First-principles data

Calculations on disilicon dinitride oxide (No. 36) (under biaxial strain of -1.5% in the (010) plane) with PBE+D3(BJ) yield an electron effective mass of 0.88 m_0.
With PBEsol, we obtain for Y2Ge2O5 (No. 164) an electron effective mass of 0.40 m_0.
Calculations on B4PAs2Sb (No. 25) with PBE+D4 yield an electron effective mass of 0.30 m_0.
Calculations on KSrCO3F (No. 187) (uniaxially strained by +4.5% along [0001], zero transverse strain) with PBEsol yield an electron effective mass of 0.61 m_0.
Calculations on LiTaO3 (R-3c) with PBEsol (remark: doubtful) yield an electron effective mass of 0.61 m_0.
With PBE, we obtain for GaAl2Sb3 (No. 44) ([010] axis strained uniaxially by +2%) an electron effective mass of 0.04 m_0.
With GFN1-xTB (tight binding), we obtain for GeSi2N4 (No. 6) ([001] axis strained uniaxially by +0.8%) an electron effective mass of 0.91 m_0.
Calculations on LaCuHf2O6 (No. 123) (using the LaCuTi2O6 cell parameters) with PBE yield an electron effective mass of 0.42 m_0.